According to r²SCAN on HSE06 geometries, the (Vac_{Mg} + Ti_{Mg}) complex in MgO (charge +1, spin 1/2, about Cs symmetry, nucleus: O with 6 Mg at 2.08 to 2.14 Å, 2.94 Å from the atom with the most spin, mean of 2 alike) (remark: HSE06, which gave the structure, may spread the hole too far; in a test radical the isotropic part was over 25% off the all-electron value) has an isotropic ¹⁷O hyperfine coupling a of -3.74 MHz and an axial ¹⁷O hyperfine coupling b (A∥ = a + 2b) of -5.86 MHz.